{"compound": "BeGeP2", "space_group": "I-42d", "method": "DFT-HSE06", "computed band gap [eV]": 1.59}
{"compound": "rhombohedral Cl₃InV", "space_group": "No. 148", "method": "r2SCAN+rVV10", "computed band gap [eV]": 1.53}